BiSe3 [P4/mmm]; DFT-PBEsol; average volume per atom 25 Å³/atom
InGa3O6 [Cm], at 1.5 GPa; DFT (LDA); m_e* 0.21 mₑ